When the (001) surface of Ni6CdZnB4 in C2/m is calculated with PET-MAD, on structures that it relaxed and DFT didn't (remark: on (001), next to Cd and Ni), the co-adsorption energy of neighbouring H2 fragments from a machine-learning interatomic potential at its own optimised geometries is 0.02 eV.

We ran PET-MAD, on structures that it relaxed and DFT didn't on NiCuSb2 (10-10) in P-3m1 (remark: on (10−10), next to Cu, Ni and Sb) and found that its co-adsorption energy of neighbouring H2 fragments from a machine-learning interatomic potential at its own optimised geometries is 0.43 eV.

We ran PET-MAD, on structures that it relaxed and DFT didn't on Y2Zr4C3N3 (001) in P21/m (remark: on (001), nearest to N and Y) and found that its co-adsorption energy of neighbouring H2 fragments from a machine-learning interatomic potential at its own optimised geometries is 0.31 eV.

When Co2NiGe6 (031) in Immm is calculated with PET-MAD, on structures that it relaxed and DFT didn't (remark: on (031), next to Ge and Ni), the co-adsorption energy of neighbouring H2 fragments from a machine-learning interatomic potential at its own optimised geometries is 0.30 eV.

We ran PET-MAD, on structures that it relaxed and DFT didn't on Cu14Ni2Te15 (001) in Pm (remark: on the first side of (001), next to Cu and Ni) and found that its co-adsorption energy of neighbouring H2 fragments from a machine-learning interatomic potential at its own optimised geometries is -0.66 eV.

We ran PET-MAD, on structures that it relaxed and DFT didn't on LiRhAl2 (111) in Fm-3m (remark: on (111), next to Al, Li and Rh) and found that its co-adsorption energy of neighbouring H2 fragments from a machine-learning interatomic potential at its own optimised geometries is -0.51 eV.

When the (110) surface of Pd2MnIn in Fm-3m is calculated with PET-MAD, on structures that it relaxed and DFT didn't (remark: on (110), next to Mn and Pd), the co-adsorption energy of neighbouring H2 fragments from a machine-learning interatomic potential at its own optimised geometries is -1.53 eV.

When the (0001) surface of Ti3Ga2N2 in P-3m1 is calculated with PET-MAD, on structures that it relaxed and DFT didn't (remark: on (0001), next to Ga), the co-adsorption energy of neighbouring H2 fragments from a machine-learning interatomic potential at its own optimised geometries is -0.22 eV.

When the (010) surface of HgZn34PtTe36 in Cm is calculated with PET-MAD, on structures that it relaxed and DFT didn't (remark: on the HgZn4PtTe6 side of (010), next to Pt), the co-adsorption energy of neighbouring H2 fragments from a machine-learning interatomic potential at its own optimised geometries is -0.20 eV.